compound & system & functional & remark & quadrupole coupling C_Q of ¹⁷O [MHz] \\
\hline
low-density amorphous structure of InGaZnO$_{4}$ at 5.24 grams per cubic centimetre & O atom (bonded to 1 In and 2 Ga at 1.86 to 2.11 Å), defect-free, melt-quenched sample 1 & LAK on r2SCAN geometries & such values missed their lab check; a learned potential made the glass & 4.90 \\